Calculated properties

CsAgCl2 [P4/nmm] / r2SCAN meta-GGA / ε_elec from r2SCAN: 2.98
Cs2SbBr6 [Fm-3m, No. 225] / r2SCAN+rVV10 / lowest plasma energy ħω_p over all polarisations: 1.45 eV / total solar absorptance of a smooth, flat surface: 87 % / plasmonic figure of merit −ε′/ε″ at 633 nm: 0.00 / spectral reflectance at 633 nm: 12 %
calcite-type GaBO3 [R-3c, No. 167] / HSE06, of the electrons alone, at long wavelengths / birefringence Δn: 0.087 / index of refraction (n): 1.832
LiBiSe2 [P3m1, No. 156] / r2SCAN meta-GGA (remark: without LO-TO splitting) / top zone-centre optical mode: 321 1/cm
Li2MgPb [F-43m] / phonons alone in PBEsol, at 300 K / electron mean free path λ (300 K): 15.0 nm
KBaBi2O6 [Fm-3m, No. 225] / r2SCAN, for the best-conducting or the mean polarisation / photon energy at which the interband ε2 reaches 1 for the best-conducting or the mean polarization: 2.05 eV / lowest plasmon energy ħω_p (highest-conductivity or averaged polarization): 1.68 eV
Rh2MnGa [Fm-3m, No. 225] / r2SCAN meta-GGA / volume per atom: 13.7 A^3/atom
Fe4ZnB4 [P-4m2, No. 115] / PBEsol, Reuss's bound at 300 K / PBEsol Reuss bulk modulus KR at 300 K: 207.5 GPa
Zr(OH)2F2·5H2O [P-1, No. 2] / r2SCAN+rVV10 / lowest optic-mode frequency ω_opt,min: 69 1/cm / highest Γ-point phonon frequency including LO–TO splitting: 3767 1/cm
NaLi2Zn3P3 [Imm2, No. 44] / r2SCAN+rVV10, for one domain at 0 K / magnitude of d33 along [001]: 1.2 pC/N
K3BaSbTe [Pmma] / HSE06 hybrid DFT / calculated direct band gap: 1.06 eV
LiCu3S [P4/nmm, No. 129] / GGA-PBEsol / volume per atom: 12.8 A^3/atom
Rb3P4F3 [P2/m, No. 10] / HSE06 hybrid DFT / calculated VBM–CBM gap: 1.74 eV
HfCrB2 [Amm2, No. 38] / r2SCAN meta-GGA / total magnetic moment per atom: 0.00 μ_B/atom
Ruddlesden-Popper Ba2ZrO4 / HSE06 hybrid DFT / calculated direct band gap: 4.79 eV
KSrSb2O6 [P4/mmm, No. 123] / r2SCAN meta-GGA / D_calc: 5.73 g/cc / cohesive energy of the solid: 4.46 eV per atom / D(EF): 0.069 per eV per atom